First-principles data

SrPbHf2O6 in P4/mmm by DFT-r2SCAN (remark: doubtful) → hole mass (harmonic mean over directions) 1.496 m_e
cubic MoC in Fm-3m, at 3 GPa by PET-OMAD-S (machine-learned potential) → volume 10.1 Å³ per atom
Cd2Cl3I5Mg2, two-dimensional crystal, in-plane strain: +4%, biaxial by DFT-PBEsol → electron affinity 4.06 eV
WS2, sheet, +3% biaxial strain in its plane by DFT-r2SCAN → lowest optical phonon at the zone centre (negative if imaginary) 282.5 cm⁻¹
monoclinic As3W2 in C2/m by r2SCAN+rVV10 → density of states within about 0.2 eV of the Fermi level 0.345 states/eV per atom
rhombohedral Ge4NiRu in R-3m by DFT-r2SCAN → lattice constant a 4.067 Å, lattice constant c 20.16 Å, density 7.767 g/cm³, mean distance to the nearest neighbour 2.473 Å
cubic NbW3 in Pm-3m by PET-OMat-S (machine-learned potential) (remark: doubtful: the cell is unstable against strain in DFT) → elastic constant C11 34.43 GPa, elastic constant C12 349.9 GPa, elastic constant C44 -78.75 GPa
tetragonal Bi2O2Se in I4/mmm, -0.8% [001] uniaxial strain by PBEsol+D3(BJ) → computed band gap 0.48 eV
beta-N4Si3, initial structure: P63 by AM05 → energy relative to the P63/m structure 0.00 meV/atom
tetragonal BaO2STi in P4/mmm by MACE-MPA-0+D3(BJ) (machine-learned potential) (remark: without LO-TO splitting) → highest zone-center phonon 359 cm⁻¹
trigonal AsCuNiSb in P3m1 by PET-OMat-S (machine-learned potential) → volume 17.1 Å³ per atom
Sn3Ge7 in Cm by GFN1-xTB (tight binding) → volume 26.5 Å³ per atom
La3Ni4Si4 in Immm, -0.5% biaxial strain in the (001) plane by PET-MAD-S 1.6 (machine-learned potential) → volume 18.3 Å³ per atom
cubic GePtZr in F-43m by DFT (LDA) → formation energy -1.05 eV per atom
rhombohedral C4Si in R3m by vdW-DF-cx → computed band gap 0.72 eV
tetragonal AgFeNiPb in P4mm by DFT (LDA) → magnetic moment 0.79 μB per atom